DFT results

r²SCAN+rVV10 predicts that TaNbGe2As6 (space group P2/m) has an average volume per atom of 20.3 Å³ per atom.
r2SCAN meta-GGA gives FeB3 (space group P2_1/m) an average volume per atom of 7.3 Å³ per atom.
r2SCAN meta-GGA gives Li2GeIrO6 (space group P222_1) a net magnetization of 0.00 μB/atom.
r²SCAN+rVV10 gives Y2C3Sb (space group C2/m) (no spin) an average volume per atom of 19.1 Å³ per atom.
r2SCAN meta-GGA predicts that Ga2B (space group P2/m) has an E_form of 0.07 eV per atom.
r2SCAN meta-GGA gives Co3Au (space group P3) a mass density of 12.25 g cm⁻³, an energy relative to competing phases of 35 meV/atom, an E_coh of 4.37 eV per atom and a N(EF) of 0.57 per eV per atom.
r2SCAN meta-GGA predicts that CsBiSe3 (space group P1) (no spin) has an E_form of -0.63 eV per atom.
r²SCAN+rVV10 predicts that YSnVS5 (space group Pbam) has a net magnetization of 0.00 μB/atom.
r2SCAN meta-GGA predicts that Zr3C (space group P3m1) has an E_form of -0.54 eV per atom.
HSE06 hybrid DFT gives rhombohedral perovskite LaCuO3 an E_form of -2.00 eV per atom.
r²SCAN+rVV10 gives CoGaNbS4 (space group P2/m) a maximum local magnetic moment of 2.01 μ_B, a Js of 0.01 T, a spin polarization ratio at the Fermi energy (absolute value) of 0.00 % and an energy of the lowest non-ferromagnetic order relative to the ferromagnetic state of -70 meV per magnetic atom.
r2SCAN meta-GGA predicts that ScTiMn2Ge2 (space group P-62m) has an average volume per atom of 16.3 Å³ per atom.
r2SCAN meta-GGA predicts that the (101) face of K2HgZnH4 (space group I-42m) has a γ_surf of 0.11 J m-2.
r2SCAN meta-GGA predicts that V2Mn2Fe2Si5 (space group Ibam) has an average volume per atom of 11.9 Å³ per atom.
r2SCAN meta-GGA gives NaYIrH6 (space group F-43m) an average volume per atom of 9.8 Å³ per atom.
r²SCAN+U predicts that Ru2VO4F2 (space group Pmn2_1) has an E_form of -1.87 eV per atom.
r2SCAN meta-GGA gives NiNb2N4 (space group C2/m) an E_form of -0.72 eV per atom.
r2SCAN meta-GGA gives the (013) face of MoCo (space group P2_1/m) a γ_surf of 2.75 J m-2.
r2SCAN meta-GGA predicts that V3Mn3C4 (space group C2/m) has a net magnetization of 0.00 μB/atom.
r²SCAN+U predicts that NaCoTaO4 (space group P3) has an E_form of -2.44 eV per atom.
r2SCAN meta-GGA predicts that RhF2 (space group P2_1/c) has a G of 24 GPa and a Young's modulus (Y) of 65 GPa.
r2SCAN meta-GGA gives GdV (space group Pm-3m) an average volume per atom of 23.7 Å³ per atom.
r2SCAN meta-GGA gives the (10-10) surface of wurtzite AgBr (space group P63mc) an IP of 6.49 eV. As measured, AgBr (Fm-3m) has an ionisation energy of 6 eV (photoemission threshold).
r²SCAN+U predicts that Cr2Si5O12 (space group Cmmm) has a mass density of 2.25 g cm⁻³ and an energy relative to competing phases of 60 meV/atom.